We ran r²SCAN, from the Fermi surface on WTe2 (Pmn2_1) and found that its average plasma frequency ωp is 0.91 eV.
We ran r2SCAN on the (221) L12 PaIr3 surface and found that its WF is 4.0 eV.
When RbNa3Ag8 (P3m1) is calculated with r2SCAN, the mass per unit volume is 6.38 g/cm3, the energy relative to the most stable decomposition products is 49 meV/atom, the cohesive energy is 2.25 eV atom⁻¹ and the DOS at EF is 0.28 per eV per atom.
When YAgTe2 (P-421m) is calculated with Boltzmann equation in r²SCAN, the off-diagonal share of the lattice thermal conductivity at room temperature from r2SCAN Boltzmann transport is 17.05 %, the ratio of maximum to minimum directional lattice thermal conductivity at room temperature from the Boltzmann transport equation with the r2SCAN functional is 1.02, the smallest eigenvalue of the κL tensor at room temperature (r2SCAN-BTE) is 0.99 W/m-K, the mean phonon Γ/ω (r2SCAN, 300 K) is 5.6 % and the BTE-calculated mean phonon thermal conductivity κph at room temperature using the r²SCAN functional is 0.99 W/m-K.